Computed values

titanium monocarbide in P6_3/mmc by r²SCAN => bulk modulus B 252 GPa; vs experiment: TiC (Fm-3m): bulk modulus = 247 GPa (initial value from lattice parameter compression, shock-based marker pressure scale, high-pressure X-ray diffraction)
Ir2HfGa in Fm-3m by GGA-PBEsol => volume 16 A^3/atom
Pt2SeS in P-4m2 by r²SCAN => crystallographic density D_x 10.34 g/cm³, signed distance to the hull of all other phases (positive above) 23 meV/atom, atomization energy per atom 4.66 eV atom⁻¹
Li2W4O8I3Br7 in P-1 by r2SCAN+rVV10 => bulk modulus B 22 GPa
Cu6Cr3RhMo4O24 in P1 by r²SCAN => net spin moment 0.1 μB/atom
BHS in Pnnm by HSE06+D3 => calculated minimum vertical gap between the valence and conduction bands 4.73 eV, crystallographic density D_x 2.15 g/cm³
Ba2Nb5V3O12 in Cmmm, double counting: fixed, kelvin: 600 by r2SCAN+DMFT at 600 K with a fixed double counting, paramagnetic => DMFT gap in the paramagnetic phase 0.0 eV
wurtzite aluminum nitride in P6_3mc, temperature: 300, grain: 20 by r2SCAN+rVV10 => κ_L along c at 300 K (r2SCAN-BTE) 320.46 W/mK; vs experiment: thermal conductivity = 2.85 W/(cm K) (2H)